DFT results

interstitial H in amorphous Ga-Zn oxide (Ga:Zn = 5:1), 174-atom sample no. 7 by HISS (remark: a learned potential made the glass; the activation energy is too high, to judge by measurements) -> percolation threshold energy for long-range hopping above the most stable site, charge state +1 1.39 eV
oxygen vacancy in amorphous In–Zn–O (In:Zn = 5:1), 174-atom sample no. 3 by DD-PBE0 (remark: a learned potential made the glass; not checked against measurements; corrected for the glass's own relaxation) -> percolation threshold energy for long-range hopping above the most stable site, charge state +2 1.41 eV
H_i in a-In-Ga-Zn-O (In:Ga:Zn = 3:2:1), 174-atom sample no. 6 by HISS (remark: a learned potential made the glass; the activation energy is too high, to judge by measurements) -> percolation threshold energy for long-range hopping above the most stable site, charge state +1 1.56 eV
H_i in a-In-Ga-Zn-O (In:Ga:Zn = 5:1:3), 168-atom sample no. 3 by HISS (remark: a learned potential made the glass; the activation energy is too high, to judge by measurements) -> percolation threshold energy for long-range hopping above the most stable site, charge state +1 1.54 eV
interstitial hydrogen in amorphous In2O3, 180-atom sample no. 5 by HSE06 hybrid DFT (remark: a learned potential made the glass; the activation energy is too high, to judge by measurements) -> percolation threshold energy for long-range hopping above the most stable site, charge state +1 1.39 eV
H at an interstitial site in amorphous In-Zn oxide (In:Zn = 2:1 at. ratio), 168-atom sample no. 1 by DD-PBE0 (remark: a learned potential made the glass; the activation energy is too high, to judge by measurements) -> percolation threshold energy for long-range hopping above the most stable site, charge state +1 1.35 eV
interstitial hydrogen in amorphous InGaZnO4, 168-atom sample no. 4 by HISS (remark: a learned potential made the glass; the activation energy is too high, to judge by measurements) -> percolation threshold energy for long-range hopping above the most stable site, charge state +1 1.70 eV
V_O in amorphous In-Ga-Zn-O (In:Ga:Zn = 10:1:1 at. ratio), 177-atom sample no. 7 by DD-PBE0 (remark: a learned potential made the glass; not checked against measurements; the highest saddle's energy is only estimated; corrected for the glass's own relaxation) -> percolation threshold energy for long-range hopping above the most stable site, charge state +2 1.17 eV
H_i in a-In-Ga-Zn-O (In:Ga:Zn = 3:1:2), 168-atom sample no. 2 by r2SCAN meta-GGA (remark: a learned potential made the glass; the activation energy is too high, to judge by measurements) -> percolation threshold energy for long-range hopping above the most stable site, charge state +1 1.62 eV
an O vacancy in amorphous In-Ga-Zn oxide (In:Ga:Zn = 3:1:1), mean over samples by HSE06 (relaxed in HSE06) (remark: a learned potential made the glass; not checked against measurements) -> percolation threshold energy for long-range hopping above the most stable site, charge state +2 1.37 eV
H at an interstitial site in amorphous Ga-Zn oxide (Ga:Zn = 1:5 at. ratio), 150-atom sample no. 1 by HSE06 (relaxed in HSE06) (remark: a learned potential made the glass; the activation energy is too high, to judge by measurements) -> percolation threshold energy for long-range hopping above the most stable site, charge state +1 1.44 eV
H_i in a-In-Ga-Zn-O (In:Ga:Zn = 2:1:2), 161-atom sample no. 5 by HSE06 (relaxed in HSE06) (remark: a learned potential made the glass; the activation energy is too high, to judge by measurements) -> percolation threshold energy for long-range hopping above the most stable site, charge state +1 1.44 eV
an O vacancy in amorphous In-Ga-Zn oxide (In:Ga:Zn = 5:1:6), 162-atom sample no. 7 by HSE06 hybrid DFT (remark: a learned potential made the glass; not checked against measurements; the highest saddle's energy is only estimated; corrected for the glass's own relaxation) -> percolation threshold energy for long-range hopping above the most stable site, charge state +2 1.29 eV
oxygen vacancy in amorphous Ga–Zn–O (Ga:Zn = 1:1), 162-atom sample no. 5 by r2SCAN meta-GGA (remark: a learned potential made the glass; not checked against measurements; a lower path may be missing) -> percolation threshold energy for long-range hopping above the most stable site, charge state +2 1.69 eV
H_i in a-In-Ga-Zn-O (In:Ga:Zn = 1:1:4), mean over samples by HSE06 (relaxed in HSE06) (remark: a learned potential made the glass; the activation energy is too high, to judge by measurements) -> percolation threshold energy for long-range hopping above the most stable site, charge state +1 1.29 eV
H at an interstitial site in amorphous In-Zn oxide (In:Zn = 1:2 at. ratio), 156-atom sample no. 3 by HSE06 hybrid DFT (remark: a learned potential made the glass; the activation energy is too high, to judge by measurements) -> percolation threshold energy for long-range hopping above the most stable site, charge state +1 1.48 eV
oxygen vacancy in amorphous Ga–Zn–O (Ga:Zn = 2:1), 168-atom sample no. 2 by r2SCAN meta-GGA (remark: a learned potential made the glass; not checked against measurements) -> percolation threshold energy for long-range hopping above the most stable site, charge state +2 1.62 eV
H_i in a-In-Ga-Zn-O (In:Ga:Zn = 2:3:1), 174-atom sample no. 6 by HISS (remark: a learned potential made the glass; the activation energy is too high, to judge by measurements) -> percolation threshold energy for long-range hopping above the most stable site, charge state +1 1.46 eV
interstitial H in amorphous In-Zn oxide (In:Zn = 1:5), 150-atom sample no. 5 by HSE06 hybrid DFT (remark: a learned potential made the glass; the activation energy is too high, to judge by measurements) -> percolation threshold energy for long-range hopping above the most stable site, charge state +1 1.23 eV
oxygen vacancy in amorphous In–Ga–O (In:Ga = 1:5), 180-atom sample no. 4 by HSE06 (relaxed in HSE06) (remark: a learned potential made the glass; not checked against measurements; corrected for the glass's own relaxation) -> percolation threshold energy for long-range hopping above the most stable site, charge state +2 1.24 eV
V_O in amorphous In-Ga-Zn-O (In:Ga:Zn = 1:2:1 at. ratio), mean over samples by r2SCAN meta-GGA (remark: a learned potential made the glass; not checked against measurements) -> percolation threshold energy for long-range hopping above the most stable site, charge state +2 1.51 eV
an O vacancy in amorphous In-Ga oxide (In:Ga = 3:1), 180-atom sample no. 8 by HISS (remark: a learned potential made the glass; not checked against measurements; the highest saddle's energy is only estimated; corrected for the glass's own relaxation) -> percolation threshold energy for long-range hopping above the most stable site, charge state +2 2.00 eV
an O vacancy in amorphous In-Ga-Zn oxide (In:Ga:Zn = 4:1:1), 174-atom sample no. 4 by HISS (remark: a learned potential made the glass; not checked against measurements; the highest saddle's energy is only estimated; corrected for the glass's own relaxation) -> percolation threshold energy for long-range hopping above the most stable site, charge state +2 1.98 eV
oxygen vacancy in amorphous Ga–Zn–O (Ga:Zn = 1:2), 156-atom sample no. 3 by r2SCAN meta-GGA (remark: a learned potential made the glass; not checked against measurements; corrected for the glass's own relaxation) -> percolation threshold energy for long-range hopping above the most stable site, charge state +2 1.20 eV
H at an interstitial site in amorphous In-W oxide (In:W = 14:1 at. ratio), 156-atom sample no. 1 by DD-PBE0 (remark: a learned potential made the glass; the activation energy is too high, to judge by measurements) -> percolation threshold energy for long-range hopping above the most stable site, charge state +1 1.52 eV
V_O in amorphous In-Ga-Zn-O (In:Ga:Zn = 1:3:6 at. ratio), 154-atom sample no. 3 by HSE06 hybrid DFT (remark: a learned potential made the glass; not checked against measurements) -> percolation threshold energy for long-range hopping above the most stable site, charge state +2 1.52 eV
oxygen vacancy in amorphous In–Ga–O (In:Ga = 1:1), 180-atom sample no. 3 by HSE06 (relaxed in HSE06) (remark: a learned potential made the glass; not checked against measurements; corrected for the glass's own relaxation) -> percolation threshold energy for long-range hopping above the most stable site, charge state +2 1.68 eV
oxygen vacancy in amorphous In–Ga–O (In:Ga = 2:1), 180-atom sample no. 5 by DD-PBE0 (remark: a learned potential made the glass; not checked against measurements; corrected for the glass's own relaxation) -> percolation threshold energy for long-range hopping above the most stable site, charge state +2 1.03 eV
H_i in a-In-Ga-Zn-O (In:Ga:Zn = 4:2:3), 168-atom sample no. 4 by HSE06 hybrid DFT (remark: a learned potential made the glass; the activation energy is too high, to judge by measurements) -> percolation threshold energy for long-range hopping above the most stable site, charge state +1 1.74 eV
H_i in a-In-Ga-Zn-O (In:Ga:Zn = 2:1:3), mean over samples by r2SCAN meta-GGA (remark: a learned potential made the glass; the activation energy is too high, to judge by measurements) -> percolation threshold energy for long-range hopping above the most stable site, charge state +1 1.34 eV